Mg₃PbSe₄ (I-42m) by r2SCAN → ΔH_f -1.18 eV/atom
YAgS₂ (P-42₁m) by evGW0@r2SCAN → computed E_g 2.39 eV
KSeO₂F (P2₁/m), uniaxial strain ∥ [100]: +1.6%, transverse dimensions constant by MN15 → computed direct gap E_g,dir 7.218 eV
Th2N2Se (P-3m1), +1% uniaxial strain along [1-100] by PBEsol → minimum optical phonon frequency ω_min at the Γ point (imaginary modes negative) 99.16 cm⁻¹, average electronic part of the relative permittivity 8.327, direction-averaged n(0) 2.886
LuYTa₂O₈ (P2) by HSE06 → average volume per atom 12.1 A^3/atom
CaCuSi₂ (P6₃/mmc) by r2SCAN (remark: doubtful: the k-mesh, or the interpolation on it, may be too coarse) → electronic DOS in a window of about ±0.2 eV centered on the Fermi energy 0.260 states/eV per atom
GaAl₂BP₄ (R3m), (0001) plane strained biaxially by -1.2% by r2SCAN → minimum optical phonon frequency ω_min at the Γ point (imaginary modes negative) 80.15 cm⁻¹, average electronic part of the relative permittivity 8.593, direction-averaged n(0) 2.931
CaCdOS (P6₃mc) by SG4 → static dielectric constant 11.4